Calculated properties

At the r²SCAN+rVV10 level, orthorhombic LaFeO3 [Pnma] shows a density ρ of 6.71 g cm⁻³, an E_compound − E_competing phases of -91 meV atom⁻¹ and an E_coh per atom of 6.39 eV/atom. In experiments on it, the density is 6.63 g/cm³ (orthorhombic). At the DFT (r2SCAN) level, NbSiSe4Br4 [P-1] shows a cell volume per atom of 33 A^3/atom. According to r²SCAN+rVV10, Cs2AgWCl6 [Fm-3m] has a highest magnetic moment on any atom of 1.80 μ_B, a saturation magnetisation μ_0M_s of 0.00 T and an energy of the lowest non-ferromagnetic order relative to the ferromagnetic state of -5 meV per magnetic atom. At the HSEsol level, ordered Cd0.25Zn0.75Te [Pm] shows a theoretical minimum vertical gap between the valence and conduction bands of 1.92 eV, a density ρ of 5.78 g cm⁻³ and an E_compound − E_competing phases of 14 meV atom⁻¹. According to HSEsol, double perovskite Cs2BiInCl6 has a cell volume per atom of 36 A^3/atom. According to r²SCAN+rVV10, Rb3K5Be8O12 [R3] has a density ρ of 3.17 g cm⁻³, an E_compound − E_competing phases of 13 meV atom⁻¹ and an E_coh per atom of 4.91 eV/atom. At the hybrid DFT (HSE06) level, Cd3AsI3 [Cm] shows a theoretical VBM–CBM gap of 1.7 eV. At the r²SCAN+rVV10 level, Tl2Ni2BrCl5 [P4/mmm] shows a theoretical minimum vertical gap between the valence and conduction bands of 1.38 eV. At the r²SCAN+rVV10 level, Ba2Eu2ON2 [I4/mmm] shows a cell volume per atom of 21 A^3/atom. At the DFT (PBE) level, BiVO4 [Cmcm] shows a density ρ of 7.33 g cm⁻³, an E_compound − E_competing phases of 180 meV atom⁻¹, an E_coh per atom of 5.20 eV/atom and a density of states at the Fermi level of 0.04 per eV per atom. As measured, BiVO4 (pucherite, Pbcn) has a density of 6.63 g/cm³ (calculated from unit cell, X-ray). At the DFT (r2SCAN) level, Cu2Ge2Te3 [R-3m] shows an E_f of 0.0 eV/atom. At the hybrid DFT (HSE06) level, BiAuBr6 [C2/c] shows a theoretical VBM–CBM gap of 2.2 eV.